Task: estimate the HSE06 ΔSCF on r²SCAN geometries result for an In atom (neighbours O at 2.07, 2.20, 2.25 and 2.36 Å; H at 1.76 Å; nearest metal In at 3.29 Å; 1.76 Å from the defect) at an O vacancy holding two H (charge 0; as two H on metals; the missing O was bonded to 3 In and 1 Zn; nearest metals In at 2.0 Å, Zn at 2.3 Å, In at 2.5 Å, In at 2.5 Å and Zn at 2.6 Å) in amorphous oxide with a metal composition of In:Ga:Zn = 2:1:3 (remark: not checked against measurements; a learned potential made the glass).
Answer: In 3d core-level binding energy shift relative to the In average in the defect-free film 0.27 eV

Q: What does rev-vdW-DF2 give for the band of the bend of OH bonded to Hf and Si (mixed with the Si-O stretch of OH bonded to Si; bend of OH bonded to Si; the higher in wavenumber of 2 such; 2 modes per cell) at the reacting site before the step Hf-O-H* + ZnEt2 → Hf-O-ZnEt* + C2H6 (earlier: HfCl4 binds at O-H and loses Cl as HCl, then H2O replaces the grafted group's Cl with OH, releasing HCl (three times)) on SiO2(101) (α-cristobalite, 4.9 single silanols/nm²) (1.6 nm² surface cell) (remark: such values missed their lab check in r2SCAN+rVV10)?
A: The intensity-weighted band centre (harmonic) is 980 cm^-1.